DFT results

Ba2AuN (R-3m) was studied in hybrid DFT (HSE06), where its theoretical minimum vertical gap between the valence and conduction bands equals 1.14 eV and its theoretical Eg^SOC equals 1.00 eV. TiWSiO7 (P2_1) was studied in hybrid DFT (HSE06), where its theoretical minimum vertical gap between the valence and conduction bands equals 4.52 eV. Ba4Sr4Y4Al3SiO17N2F (Cm) was studied in hybrid DFT (HSE06), where its theoretical minimum vertical gap between the valence and conduction bands equals 3.90 eV and its theoretical Eg^SOC equals 3.86 eV. Within hybrid DFT (HSE06), Co4B6O13 (I-43m) is found to have a theoretical minimum vertical gap between the valence and conduction bands of 4.70 eV and a crystal density of 4.05 g/cc. Tm2SnS4 (Fd-3m) was studied in hybrid DFT (HSE06) (remark: 4f levels left out), where its theoretical minimum vertical gap between the valence and conduction bands equals 2.04 eV. When SrGa2S4 (Fddd) is measured, the band gap is 4.4 eV (orthorhombic). Within HSEsol, SrGa2S4 (Fddd) is found to have a theoretical minimum vertical gap between the valence and conduction bands of 3.90 eV, a theoretical Eg^SOC of 3.88 eV and a crystal density of 3.68 g/cc. Within hybrid DFT (HSE06), sulvanite Cu3NbTe4 is found to have a theoretical minimum vertical gap between the valence and conduction bands of 2.03 eV. BeGaPTe (R3m) was studied in hybrid DFT (HSE06), where its theoretical minimum vertical gap between the valence and conduction bands equals 2.11 eV and its theoretical Eg^SOC equals 1.79 eV.